TaAlO4 (C2/m, No. 12) by PBEsol -> static k value 11.3
WVTaC3 (Imm2, No. 44) by LDA (remark: doubtful: it includes the strain energy of another functional's geometry) -> formation energy -0.37 eV per atom
Sb2V2P3Cl3 (Pmm2, No. 25), 0.5 GPa by PBEsol -> N(E) within ~0.2 eV of E_F 0.682 states/eV per atom, electron spin polarization in an energy window around E_F 37.02 %, largest on-site spin moment 1.673 μB
PbHfN2 (P4/nmm), on the lattice of PbTiN2 by PBEsol -> computed VBM–CBM gap 0.68 eV